DFT results

With r2SCAN+rVV10, we obtain for Sr$_{2}$AuSb (Fm$\bar{3}$m) an energy of formation of -1.1 eV/atom.